DFT results

Compound  Space group  Case  Method  Remark  E_f [eV per atom]
ZrTiSi  P4/nmm  -  DFT-HSE06  -  -0.46
Sr2SnS3  C2/m  -  PBEsol+D3  doubtful: it includes the strain energy of another functional's geometry  -1.81
GdLiS2  R-3m  -  DFT-r2SCAN  -  -2.09
TiV3Mn8  P-4m2  -  DFT-PBEsol  -  -0.17
Ru4Co2NiAl7  C2/m  -  rVV10  doubtful: it includes the strain energy of another functional's geometry  -0.65
YNi2Cd  P6_3/mmc  -  DFT-r2SCAN  -  -0.26
BiGaCl6  R-3  -  WC  doubtful: it includes the strain energy of another functional's geometry  -1.00
ordered In0.875Ga0.125As0.5Sb0.5  Pm  -  PET-OMat-S (machine-learned potential)  -  -0.15
Lu2Co3NiSi4  Ibam  Ibam site ordering, fraction of unlike pairs = 50%  PET-OMat-S (machine-learned potential)  -  -0.81
Ti2N2S  P-3m1  -  DFT (LDA)  doubtful: it includes the strain energy of another functional's geometry  -1.72
MgMn2Sn2O5  Cm  -  DFT-PBEsol  not the ground state  -1.41
Li3Ge  Fm-3m  -  MACE-MPA-0 (machine-learned potential)  -  -0.33
Ag2Cu3NiSn2  Pm  -  DFT (LDA)  doubtful: it includes the strain energy of another functional's geometry  0.06
Ba2MgMnO6  Fm-3m  -  rMS-RPBEl  doubtful: it includes the strain energy of another functional's geometry  -2.04
Ga4Al3N2As5  Imm2  -  DFT (LDA)  doubtful: it includes the strain energy of another functional's geometry  -0.39
C4H10Se  P1  -  optB88-vdW  doubtful: it includes the strain energy of another functional's geometry  -0.13